Simulation summary

Li6NCl3 [P-3m1], (11-20) surface, 5.4 Å film by LDA -> valence band maximum below the vacuum level 3.6 eV
monoclinic Bi2MnMgS4Br2(110) [No. 12], 11.1 Å film by PBEsol+U (remark: not the ground state) -> valence band maximum below the vacuum level 5.7 eV
orthorhombic ordered Mg0.5Cd0.5Te(110) [No. 26], 15.8 Å film by PBEsol -> valence band maximum below the vacuum level 5.6 eV
cubic SnO2(001) [No. 227], 9.0 Å film by PBEsol -> valence band maximum below the vacuum level 6.4 eV; vs experiment: SnO2 (P42/mnm): ionisation energy 7.9 eV (valence band maximum relative to vacuum)
tetragonal Sc3BC3(110) [No. 123], 4.7 Å film by HSE06 -> valence band maximum below the vacuum level 3.8 eV
InGa2Al2P5 [I-4m2], (100) surface, 3.9 Å film by r²SCAN+D3(BJ) -> valence band maximum below the vacuum level 5.7 eV
LaYAsSb [R3m], (11-20) surface, 8.6 Å film by HSE12s -> valence band maximum below the vacuum level 3.9 eV
SrS2 [C2/c], (010) surface, 9.0 Å film by HSE06 -> valence band maximum below the vacuum level 5.1 eV
In4P3As [R3m], (11-20) surface, 8.4 Å film by r2SCAN -> valence band maximum below the vacuum level 5.4 eV
monoclinic ordered Sn0.5Ge0.5SSe [No. 8], atomically thin sheet, 4 layers by r²SCAN+D3(BJ) (remark: doubtful) -> valence band maximum below the vacuum level 5.6 eV
rhombohedral AlCl3 [No. 148], atomically thin sheet, 3 layers by rVV10 -> valence band maximum below the vacuum level 8.0 eV
tetragonal SnCs2Br4I2(101) [No. 139], 12.8 Å film by vdW-DF3-opt1 -> valence band maximum below the vacuum level 6.0 eV
monoclinic RhSbSe4 [No. 12], atomically thin sheet, 1 layer by r2SCAN -> valence band maximum below the vacuum level 5.8 eV
monoclinic Co2P2O7(010) [No. 14], 4.8 Å film by r²SCAN+rVV10 (remark: not the ground state) -> valence band maximum below the vacuum level 6.4 eV
monoclinic ordered Sn0.5Ge0.5Se [No. 11], atomically thin sheet, 2 layers by HISS -> valence band maximum below the vacuum level 5.1 eV
monoclinic ordered Sc0.5Ga0.5N(010) [No. 8], 6.7 Å film by HISS -> valence band maximum below the vacuum level 5.2 eV
trigonal AlCaSiH(11-20) [No. 156], 8.2 Å film by HSE12 -> valence band maximum below the vacuum level 4.5 eV
tetragonal SnCaS2(001) [No. 129], 11.4 Å film by HSE06 -> valence band maximum below the vacuum level 4.4 eV
tetragonal AlIn2As2Sb(100) [No. 119], 8.6 Å film by r²SCAN+SOC -> valence band maximum below the vacuum level 4.9 eV
PbCdSTe [R3m], (11-20) surface, 8.4 Å film by HSE06@PBE -> valence band maximum below the vacuum level 5.3 eV
LaOH [F-43m], (110) surface, 7.9 Å film by r2SCAN -> valence band maximum below the vacuum level 4.6 eV
monoclinic SnSr2S3(110) [No. 15], 10.8 Å film by PBEsol -> valence band maximum below the vacuum level 4.1 eV
monoclinic ordered TlBr0.8I0.2(100) [No. 12], 6.8 Å film by PBEsol -> valence band maximum below the vacuum level 5.4 eV
rhombohedral CaKBr3(10-11) [No. 148], 12.5 Å film by r2SCAN -> valence band maximum below the vacuum level 6.4 eV
orthorhombic InHg2CsSe4(001) [No. 23], 13.8 Å film by HSE06 -> valence band maximum below the vacuum level 6.3 eV
tetragonal AgBSe2(110) [No. 122], 10.0 Å film by r²SCAN+D3(BJ)-ATM -> valence band maximum below the vacuum level 5.6 eV
LaBrI2, atomically thin sheet by r2SCAN -> valence band maximum below the vacuum level 6.6 eV
trigonal SnAlO3(10-11) [No. 162], 10.8 Å film by LDA -> valence band maximum below the vacuum level 6.9 eV
Ba2TbSbO6 [Fm-3m], (110) surface, 8.9 Å film by PBEsol (remark: doubtful: the run may have ended in a false, metastable or unconverged electronic or spin state) -> valence band maximum below the vacuum level 3.8 eV
monoclinic ordered In0.2Ga0.6Al0.2Sb(010) [No. 8], 4.4 Å film by GAM -> valence band maximum below the vacuum level 4.8 eV
BaSnO3 [R-3], (11-20) surface, 11.4 Å film by AM05 -> valence band maximum below the vacuum level 5.1 eV; vs experiment: BaSnO3 (Pm-3m): ionisation energy 7.01 eV
orthorhombic ordered Sn0.4Ge0.6Se0.2Te0.8(100) [No. 44], 4.2 Å film by HSE06 -> valence band maximum below the vacuum level 4.7 eV